{"formula": "RbAsCl4", "sg": "C2", "xc": "rev-vdW-DF2", "remark": "doubtful: it includes the strain energy of another functional's geometry", "formation energy per atom [eV per atom]": -1.3}
{"formula": "Ag2ZnSiSe2Te2", "sg": "C2", "xc": "HSE06", "formation energy per atom [eV per atom]": -0.4}
{"formula": "Ni5Cu3", "sg": "R-3m", "xc": "PBEsol", "formation energy per atom [eV per atom]": 0.0}
{"formula": "C14H24Si2", "sg": "C2/m", "xc": "LDA", "remark": "doubtful: it includes the strain energy of another functional's geometry", "formation energy per atom [eV per atom]": -0.1}